Simulation summary

formula, space group, system, method, remark, result
Cd2InPN4, "Pmn21, #31", -, PBEsol, -, E_form -0.15 eV/atom
ScMo5, "P4/mmm, #123", -, optB88-vdW, -, electronic density of states near the Fermi level (within about 0.4 eV) 0.827 states/eV per atom
CrAlCl6, R-3, -, PBEsol, -, average volume per atom 19.8 Å^3/atom
Rb2V2Br5Cl, "Amm2, #38", -, LDA, not the ground state, highest spin magnetic moment among all atomic sites 2.869 Bohr magnetons
La2AgIn3, P3m1, at 4.5 GPa, HSE06, -, average volume per atom 26.0 Å^3/atom
VFeBi, "P63/mmc, #194", -, PBEsol+DMFT, -, largest local d moment surviving at long times in the paramagnet 1.087 Bohr magnetons; largest instantaneous d-electron local moment 2.201 Bohr magnetons; mass enhancement m*/m 2.154
CS2, "R-3c, #167", 2 GPa, B3PW91, -, calculated bandgap 3.69 eV
Sr2Au4ZnAgAl4, C2/m, -, r2SCAN, -, a 16.82 Å; lattice parameter b 4.403 Å; lattice constant c 7.621 Å; D_calc 8.207 g/cm^3; average distance from each atom to its closest neighbor 2.727 Å; conventional-cell β 116.9 degrees